Simulation summary

Calculations on VNi$_{2}$Ga(100) (I4/mmm) (5.9 Å thick) with PBEsol yield an electron work function of 4.60 eV.
Calculations on Ag$_{8}$Sb(100) (I4/mmm) (8.7 Å thick) with r2SCAN (remark: doubtful) yield an electron work function of 4.24 eV.
With vdW-DF3-opt2, we obtain for the (10-11) surface of Pt3Pd2Zn4 (P-3m1) (10.1 Å film) an electron work function of 4.78 eV.
With HSE06, we obtain for the (0001) surface of MnCo3 (R-3m) (3.9 Å film) (remark: doubtful) an electron work function of 4.30 eV.